V$_{5}$Si$_{3}$ (#140), one silicon and one vanadium atom with their lattice sites swapped, charge: 0 by DFT (r2SCAN) -> formation energy of a close antisite pair 2.71 eV
ZnSiF6 (P-31c), Si and Zn on each other's sites, charge: 0 by DFT (r2SCAN) -> formation energy of a close antisite pair 3.91 eV
SnBaS$_{2}$ (#14), (Ba_Sn + Sn_Ba) defect complex, charge: 0 by r2SCAN+rVV10 -> formation energy of a close antisite pair 1.08 eV
Au$_{2}$Sc (#139), (Au_Sc + Sc_Au) defect complex, charge: 0 by DFT (r2SCAN) -> formation energy of a close antisite pair 3.21 eV
IrYGe$_{2}$ (#71), (Ge_Ir + Ir_Ge) defect complex, charge: 0 by DFT (r2SCAN) -> formation energy of a close antisite pair 2.15 eV
Ag3BiCd2O6 (C2/m), Ag and Cd on each other's sites, charge: 0 by DFT (r2SCAN) -> formation energy of a close antisite pair 1.58 eV
Zr$_{9}$S$_{2}$ (#141), (S_Zr + Zr_S) defect complex, charge: 0 by DFT (r2SCAN) -> formation energy of a close antisite pair 2.33 eV
LaNb3O9 (C2/m), La and Nb on each other's sites, charge: 0 by DFT (r2SCAN) (remark: Another defect let the crystal relax to a form that is 3 meV per atom lower, so the crystal is unstable at 0 K) -> formation energy of a close antisite pair 2.69 eV
Ba$_{3}$ScCO$_{3}$F$_{7}$ (#63), (Ba_Sc + Sc_Ba) defect complex, charge: 0 by DFT (r2SCAN) -> formation energy of a close antisite pair 2.48 eV
B2 AlCo, (Al_Co + Co_Al) defect complex, charge: 0 by DFT (r2SCAN) -> formation energy of a close antisite pair 2.98 eV
Ti$_{3}$La$_{4}$O$_{12}$ (#148), (La_Ti + Ti_La) defect complex, charge: 0 by DFT (r2SCAN) -> formation energy of a close antisite pair 2.92 eV
ZrMnP (Pnma), Mn and Zr on each other's sites, charge: 0 by DFT (r2SCAN) -> formation energy of a close antisite pair 2.82 eV